First-principles data

Within HSE06, Zr<sub>8</sub>Ge<sub>7</sub>SiO<sub>32</sub> [I-4] is found to have a formation energy of -2.73 eV/atom.